RuCo2Fe3Li5As6 in No. 25 was studied in r²SCAN, where its calculated density equals 5.24 g cm⁻³, its formation energy ΔEcp relative to the most competing phases equals 76 meV per atom, its cohesive energy of the solid equals 3.66 eV/atom and its DOS at EF equals 0.20 per eV per atom. TaAu2F3 in No. 1 was studied in r²SCAN, where its calculated density equals 11.02 g cm⁻³, its formation energy ΔEcp relative to the most competing phases equals 62 meV per atom, its cohesive energy of the solid equals 4.95 eV/atom and its DOS at EF equals 0.15 per eV per atom. ZrNb2O5 in P63mc was studied in r²SCAN, where its calculated density equals 6.89 g cm⁻³, its formation energy ΔEcp relative to the most competing phases equals 259 meV per atom and its cohesive energy of the solid equals 6.86 eV/atom. Within r²SCAN, Cu2Zr2O5 in P-1 is found to have a calculated density of 6.04 g cm⁻³, a formation energy ΔEcp relative to the most competing phases of 73 meV per atom and a cohesive energy of the solid of 6.30 eV/atom. Within r²SCAN, TaLi2O3 in No. 7 is found to have a calculated density of 7.21 g cm⁻³, a formation energy ΔEcp relative to the most competing phases of 18 meV per atom and a cohesive energy of the solid of 5.92 eV/atom. Pt3S2 in No. 58 was studied in GGA-PBEsol, where its calculated density equals 13.12 g cm⁻³ and its DOS at EF equals 0.41 per eV per atom. Ga4YN5 in No. 36 was studied in r²SCAN, where its calculated density equals 5.83 g cm⁻³, its formation energy ΔEcp relative to the most competing phases equals 90 meV per atom and its cohesive energy of the solid equals 4.77 eV/atom. Within r²SCAN, KClF4 in No. 140 is found to have a calculated density of 2.50 g cm⁻³, a formation energy ΔEcp relative to the most competing phases of -97 meV per atom and a cohesive energy of the solid of 2.49 eV/atom. Au2Zn2O3 in No. 13 was studied in r²SCAN, where its calculated density equals 10.19 g cm⁻³, its formation energy ΔEcp relative to the most competing phases equals 65 meV per atom, its cohesive energy of the solid equals 3.53 eV/atom and its DOS at EF equals 0.09 per eV per atom. CrCuO4 in No. 15 was studied in r2SCAN+U, where its calculated density equals 4.08 g cm⁻³ and its formation energy ΔEcp relative to the most competing phases equals -40 meV per atom. Within r²SCAN, Mn4MgGe3 in No. 38 is found to have a calculated density of 5.64 g cm⁻³, a formation energy ΔEcp relative to the most competing phases of 49 meV per atom, a cohesive energy of the solid of 3.46 eV/atom and a DOS at EF of 0.30 per eV per atom. CuYBaO3 in No. 194 was studied in r²SCAN, where its calculated density equals 5.54 g cm⁻³, its formation energy ΔEcp relative to the most competing phases equals 253 meV per atom and its cohesive energy of the solid equals 5.56 eV/atom.